First-principles data

## α-MnTe (P63/mmc), transition: Néel
r²SCAN+rVV10 fit to orders, Monte Carlo results
antiferromagnetic ordering temperature T_N by total-energy mapping: 412 K
expt.: Néel temperature 307 K (NiAs (B8_1) type, from susceptibility maximum, resistivity and specific heat anomalies)